DFT results

Within PBEsol against the same structure, Ba2 Pd2 Sn1 [C2/c, No. 15] (compare: structure) is found to have a PBEsol energy above the lower-energy polymorph reported for this attempt of 27 meV/atom.
NaMoO2(PO4) [Fddd] (compare: structure) was studied in PBEsol against the same structure, where its PBEsol energy above the lower-energy polymorph reported for this attempt equals 22 meV/atom.